Calculated properties

When a freestanding 0.71-nm-thick (111)-oriented thin film of intermetallic Al$_3$Sc (Pm$\bar{3}$m, no. 221) (3 monolayers) is calculated with PBEsol on rescaled r2SCAN geometries, the electronic density of states at the Fermi energy, N(E$_F$) is 0.531 states/(eV atom).

When a freestanding 1.93-nm-thick (001)-oriented thin film of intermetallic Al$_3$Ti (I4/mmm, no. 139) (D022 structure, 9 atomic layers, both faces Al-terminated) is calculated with DFT-r2SCAN, the electronic density of states at the Fermi energy, N(E$_F$) is 0.356 states/(eV atom).